Crystal, Space group, System, Theory, Result
CsNa2TaSe4, I-42m, -, DFT-PBEsol, ΔHf -0.99 eV atom⁻¹
C5N4, R3c, shear strain of +4.5% between the [1-100] and [11-20] directions, HSE06+D3, calculated lowest direct bandgap 7.606 eV; total energy per atom referenced to zero strain 0.753 meV per atom; shearing stress 0.317 GPa